First-principles data

[DD-r2SCAN] monoclinic Ga2O3, vacancy on the oxygen sublattice paired with a sulfur atom occupying an oxygen lattice site (V_{O}–S_{O}), O sites: CN = 3 to Ga, d_avg = 1.91 Å, and CN = 4 to Ga, d_avg = 2.01 Å, M = 0 μB (q = +2), 1 μB (q = +1), metastable at q = +1 (remark: one charge is never the lowest (negative U); such values missed their lab check): vertical photoionisation energy for electron release from charge state +1 = 1.96 eV